Crystal; Space group; System; Functional; Result; experiment
Li₂Ge₅; P4/mbm; -; r2SCAN meta-GGA; "density 5.415 g/cm³; mean distance to the nearest neighbour 2.716 Å; lattice constant a 9.112 Å; lattice constant c 2.785 Å; mean distance from the Ge site to its 10 nearest neighbours 2.782 Å"; -
HfMoO4; P21/c; -; DFT (PBEsol); "density 7.927 g/cm³; mean distance to the nearest neighbour 2.019 Å; lattice constant a 5.690 Å; lattice constant b 4.773 Å; lattice constant c 5.690 Å; β of the conventional cell 113.4 °"; -
Ga7Sb4As3; R3m; -; DFT (PBE); "density 5.199 g/cm³; mean distance to the nearest neighbour 2.563 Å; lattice constant a 4.264 Å; lattice constant c 73.03 Å; mean distance from the Sb site to its 4 nearest neighbours 2.654 Å"; -
cobalt pentlandite (Co₉S₈); -; +0.75% biaxial strain parallel to (001); DFT (PBE); "density 5.519 g/cm³; mean distance to the nearest neighbour 2.148 Å; shortest distance from S to its first shell of neighbours 2.102 Å; longest distance from S to its first shell of neighbours 2.365 Å; strain normal to the (001) plane -0.551 %"; unstrained Co9S8 (cobalt pentlandite, Fm-3m): density 5.22 g/cm³ (natural mineral, some Fe and Ni replacing Co)